Formula & System & Theory & Remark & Result \\
\hline
(0001)-oriented α-quartz (SiO$_{2}$) with 9.7 × 10¹⁴ geminal surface hydroxyls per cm² & etch step (*O)2SiF2 + HCl(g) + NH3(g) → (*O)SiClF2 + *OH + NH3(g) (HCl breaking the Si-O back bond, with NH3 as the proton's relay), 1.44 nm² surface cell & rev-vdW-DF2//r²SCAN+rVV10 & not checked against measurements; a better way to the gas may need less & energy required to desorb the volatile reaction product 0.54 eV \\
α-Al$_{2}$O$_{3}$(0001) bearing 15.3 bridging OH per nm² (hydroxylated) & reaction O-H* + Sn(iPr)(NMe2)3 → O-Sn(iPr)(NMe2)2* + HNMe2 (first ligand exchange), 1.37 nm² supercell & r²SCAN+rVV10 & not checked against measurements; includes a rearrangement after desorption & energy change on desorption of the product molecule (adsorbed → gas) -0.54 eV \\
unpassivated InP(110) surface & etch step *PH2 + *PH → *P + PH3(g) (PH3 forming from PH2 and a neighbouring PH; once the site has reacted with 3 HCl), 1.47 nm² surface cell & r²SCAN+rVV10 & not checked against measurements; a better way to the gas may need less; the reference surface relaxed to a lower form & energy of the desorbed gaseous product relative to its adsorbed state 1.21 eV \\
Si(110):F with one F per top Si & etch step (*Si)SiF3 + Br(g) → *Si• + SiBrF3(g) (Br• breaking the last Si-Si back bond; once the site has reacted with 2 F2), 1.25 nm² surface cell & rev-vdW-DF2//r²SCAN+rVV10 & not checked against measurements & energy of the desorbed gaseous product relative to its adsorbed state 0.23 eV \\
otherwise clean Ge(001)-2×1, with one Ga atom as the first atom's partner in its dimer & reaction H* + H* → H2(g) (recombinative desorption) at neighbouring atoms of two dimers in one row (Ge-H and Ge-H), 2.56 nm² cell & HSE06-D3(BJ)//r²SCAN+rVV10 & not checked against measurements; includes a rearrangement after desorption & energy needed to release the adsorbed product into the gas phase -0.12 eV \\
otherwise clean InN(10-10) & reaction In(CH3)2* + H* → InCH3* + CH4(g) (elimination from an adsorbed fragment; the group's CH3 leaves with the other site's H) at two bonded surface atoms (In-H and N-In(CH3)2), 1.61 nm² cell & RPBE//r²SCAN+rVV10 & not checked against measurements; the surface rearranged as it relaxed & energy needed to release the adsorbed product into the gas phase -0.12 eV \\
β-Si$_{3}$N$_{4}$(0001) with 6.0 Si-H and 6.0 NH per nm² & etch step (*N)2(*NH)SiH + HF(g) + NH3(g) → (*N)(*NH)SiHF + *NH + NH3(g) (HF breaking the Si-N back bond (to *N), with NH3 as the proton's relay), 1.50 nm² surface cell & HSE06-D3(BJ)//r²SCAN+rVV10 with a ωB97M-V cluster correction & not checked against measurements; a better way to the gas may need less & energy required to desorb the volatile reaction product 0.31 eV \\